Calculations on gaseous RuClBr3 (name: tribromochlororuthenium) with ωB97M-V//ωB97X-D3(BJ) yield a ground-state spin multiplicity of 1.

Calculations on gaseous TiH2 with ωB97M-V//PBE0-D3(BJ) yield a ground-state spin multiplicity of 3.

With ωB97M-V//ωB97X-D3(BJ), we obtain for gaseous Mo(NtBu)(NMe2) (name: (tert-butylimido)(dimethylamido)molybdenum) a ground-state spin multiplicity of 4.

With ωB97M-V//ωB97X-D3(BJ), we obtain for gaseous Mo(iPrCp)2H⁺ (rearranged, cation of: hydridobis(isopropylcyclopentadienyl)molybdenum) (remark: a ground state's spin is unsure) a ground-state spin multiplicity of 1.

Calculations on gaseous ReCl⁻ (anion of: rhenium monochloride) with ωB97M-V//ωB97X-D3(BJ) yield a ground-state spin multiplicity of 6.

Calculations on gaseous TiCpF (name: (cyclopentadienyl)fluorotitanium) with ωB97M-V//ωB97X-D3(BJ) yield a ground-state spin multiplicity of 3.

Calculations on gaseous IrO2F2 (name: difluorodioxoiridium) with ωB97M-V//ωB97X-D3(BJ) yield a ground-state spin multiplicity of 2.

With ωB97M-V//PBE0-D3(BJ), we obtain for gaseous Mn(triaz)2 (triaz: 1,3-diisopropyltriazenido) a ground-state spin multiplicity of 6.

With ωB97M-V//ωB97X-D3(BJ), we obtain for gaseous Ir(PF3)2⁻ (anion of: bis(trifluorophosphine)iridium) a ground-state spin multiplicity of 1.

With ωB97M-V//ωB97X-D3(BJ), we obtain for gaseous MoF4(OH)⁺ (cation of: tetrafluoro(hydroxo)molybdenum) (remark: a structure keeps a stray imaginary mode) a ground-state spin multiplicity of 1.

Calculations on gaseous Fe(C6H6) (name: (benzene)iron) with ωB97M-V//ωB97X-D3(BJ) (remark: spin-contaminated) yield a ground-state spin multiplicity of 3.

Calculations on gaseous Ni(tmeda)(CH3O)Cl (tmeda: tetramethylethylenediamine) with ωB97M-V//ωB97X-D3(BJ) yield a ground-state spin multiplicity of 3.

With ωB97M-V//ωB97X-D3(BJ), we obtain for gaseous BiOCl (name: chlorooxobismuth) a ground-state spin multiplicity of 1.

Calculations on gaseous W(NO)⁺ (cation of: nitrosyltungsten) with ωB97M-V//ωB97X-D3(BJ) (remark: a ground state's spin is unsure) yield a ground-state spin multiplicity of 5.

With ωB97M-V//ωB97X-D3(BJ), we obtain for gaseous LuH2⁺ (cation of: lutetium dihydride) a ground-state spin multiplicity of 1.

With ωB97M-V//ωB97X-D3(BJ), we obtain for gaseous Ir(CO)(PMe3)⁻ (anion of: carbonyl(trimethylphosphine)iridium) a ground-state spin multiplicity of 1.

Calculations on gaseous [WF5]2 with ωB97M-V//PBE0-D3(BJ) (remark: a ground state's spin is unsure) yield a ground-state spin multiplicity of 3.

With ωB97M-V//PBE0-D3(BJ), we obtain for gaseous Ir(thd)(C2H4)2 (thd: 2,2,6,6-tetramethyl-3,5-heptanedionato) a ground-state spin multiplicity of 1.

Calculations on gaseous RhH2Cl⁻ (anion of: chlorodihydridorhodium) with ωB97M-V//ωB97X-D3(BJ) yield a ground-state spin multiplicity of 2.

With ωB97M-V//ωB97X-D3(BJ), we obtain for gaseous LuO⁺ (cation of: lutetium monoxide) a ground-state spin multiplicity of 1.

Calculations on gaseous CF2I⁻ (anion of: difluoroiodomethyl radical) with ωB97M-V//ωB97X-D3(BJ) yield a ground-state spin multiplicity of 1.

With ωB97M-V//ωB97X-D3(BJ), we obtain for gaseous MoCp2(OMe) (name: bis(cyclopentadienyl)(methoxo)molybdenum) a ground-state spin multiplicity of 2.

With ωB97M-V//ωB97X-D3(BJ), we obtain for gaseous SnO(OH)⁺ (rearranged, cation of: hydroxooxotin) a ground-state spin multiplicity of 1.

Calculations on gaseous W(CO)5(NCMe)⁻ (in loosely held pieces, anion of: (acetonitrile)pentacarbonyltungsten) with ωB97M-V//ωB97X-D3(BJ) yield a ground-state spin multiplicity of 2.